First-principles data

Within a thermal average over PBEsol's bands (fitted to HSE06's), S2Sn in R-3m is found to have an electrons' conductivity mass on HSE06's bands of 0.408 mₑ.
Co3Ga in P63/mmc was studied in DFT (r2SCAN), where its largest atomic moment equals 1.80 μB, its magnetisation equals 1.29 T and its size of the spin polarisation at Fermi level equals 74 %.